* In2Cr2O7 [C2/m, No. 12], double counting: following, bands: r2scan, kelvin: 600: r2SCAN+DMFT at 600 K, paramagnetic computed energy gap of the paramagnetic state from dynamical mean-field theory 1.3 eV, largest long-lived local moment of the paramagnet along a single axis from dynamical mean-field theory 1.84 μ_B, max. local √⟨m_z²⟩ (DMFT) 2.21 μ_B
* Mo2O3 [Pbca], double counting: following, bands: r2scan, kelvin: 600: r2SCAN+DMFT at 600 K, paramagnetic computed energy gap of the paramagnetic state from dynamical mean-field theory 0.0 eV, largest long-lived local moment of the paramagnet along a single axis from dynamical mean-field theory 2.51 μ_B, max. local √⟨m_z²⟩ (DMFT) 2.74 μ_B
* Sr7Ru2O12 [R32, No. 155], double counting: following, bands: pbesol, kelvin: 600: PBEsol+DMFT at 600 K, paramagnetic computed energy gap of the paramagnetic state from dynamical mean-field theory 1.1 eV, largest long-lived local moment of the paramagnet along a single axis from dynamical mean-field theory 2.37 μ_B, max. local √⟨m_z²⟩ (DMFT) 2.69 μ_B
* MgV2Se3 [P63/mcm, No. 193], double counting: following, bands: r2scan, kelvin: 600: r2SCAN+DMFT at 600 K, paramagnetic computed energy gap of the paramagnetic state from dynamical mean-field theory 1.6 eV, largest long-lived local moment of the paramagnet along a single axis from dynamical mean-field theory 2.92 μ_B, max. local √⟨m_z²⟩ (DMFT) 3.04 μ_B
* V3(BO3)2 [Pnnm, No. 58], double counting: following, bands: pbesol, kelvin: 600: PBEsol+DMFT at 600 K, paramagnetic computed energy gap of the paramagnetic state from dynamical mean-field theory 3.3 eV, largest long-lived local moment of the paramagnet along a single axis from dynamical mean-field theory 2.95 μ_B, max. local √⟨m_z²⟩ (DMFT) 3.02 μ_B
* Y2Mo2O7 pyrochlore, double counting: following, bands: pbesol, kelvin: 600: PBEsol+DMFT at 600 K, paramagnetic computed energy gap of the paramagnetic state from dynamical mean-field theory 0.0 eV, mass renormalisation factor within DMFT 4.62, γ per formula unit (DMFT) 121.7 mJ/(mol K²), largest long-lived local moment of the paramagnet along a single axis from dynamical mean-field theory 1.69 μ_B, max. local √⟨m_z²⟩ (DMFT) 2.15 μ_B
* HfV4O6 [Pnma], double counting: following, bands: pbesol, kelvin: 600: PBEsol+DMFT at 600 K, paramagnetic computed energy gap of the paramagnetic state from dynamical mean-field theory 2.0 eV, largest long-lived local moment of the paramagnet along a single axis from dynamical mean-field theory 2.84 μ_B, max. local √⟨m_z²⟩ (DMFT) 2.94 μ_B
* Ni2ScO3 [P21/m, No. 11], double counting: following, bands: r2scan, kelvin: 600: r2SCAN+DMFT at 600 K, paramagnetic computed energy gap of the paramagnetic state from dynamical mean-field theory 0.0 eV, largest long-lived local moment of the paramagnet along a single axis from dynamical mean-field theory 1.88 μ_B, max. local √⟨m_z²⟩ (DMFT) 1.92 μ_B
* Mg2HfV2O6 [Pnma, No. 62], double counting: following, bands: pbesol, kelvin: 600: PBEsol+DMFT at 600 K, paramagnetic computed energy gap of the paramagnetic state from dynamical mean-field theory 2.7 eV, largest long-lived local moment of the paramagnet along a single axis from dynamical mean-field theory 2.87 μ_B, max. local √⟨m_z²⟩ (DMFT) 2.96 μ_B
* MgMnO2 [R-3m, No. 166], double counting: following, bands: pbesol, kelvin: 600: PBEsol+DMFT at 600 K, paramagnetic computed energy gap of the paramagnetic state from dynamical mean-field theory 4.3 eV, largest long-lived local moment of the paramagnet along a single axis from dynamical mean-field theory 4.85 μ_B, max. local √⟨m_z²⟩ (DMFT) 4.86 μ_B
* MgV3Si2O8 [R-3m, No. 166], double counting: following, bands: pbesol, kelvin: 600: PBEsol+DMFT at 600 K, paramagnetic computed energy gap of the paramagnetic state from dynamical mean-field theory 2.6 eV, largest long-lived local moment of the paramagnet along a single axis from dynamical mean-field theory 2.88 μ_B, max. local √⟨m_z²⟩ (DMFT) 2.97 μ_B
* YRuSiO6 [P-31c, No. 163], double counting: following, bands: pbesol, kelvin: 600: PBEsol+DMFT at 600 K, paramagnetic computed energy gap of the paramagnetic state from dynamical mean-field theory 1.3 eV, largest long-lived local moment of the paramagnet along a single axis from dynamical mean-field theory 2.47 μ_B, max. local √⟨m_z²⟩ (DMFT) 2.76 μ_B